Simulation summary

We ran r²SCAN molecular dynamics on the recoil ejection of SiCl3 from the surface of initially bare Si(100), with buckled dimers (p(2×2)), then modified (added Cl: 8.5 per nm²) (kick along the outward normal to the group SiCl3 as a whole, which has 1 Si-Si bond to the surface and whose Si lies 1.35 Å below the highest atom, 1.18 nm² cell at 0 K, one trajectory after a recoil of 3.378 eV) (remark: may be off, as the trajectory didn't conserve energy well) and found that its backward pull on the SiCl3 unit 23.68 fs into the trajectory is 1.70 eV/Å, its backward pull on the SiCl3 unit 51.5 fs into the trajectory is 1.90 eV/Å, its backward pull on the SiCl3 unit 87.27 fs into the trajectory is 1.98 eV/Å, its backward pull on the SiCl3 unit 158.82 fs into the trajectory is 0.73 eV/Å and its backward pull on the SiCl3 unit 425.12 fs into the trajectory is -0.11 eV/Å.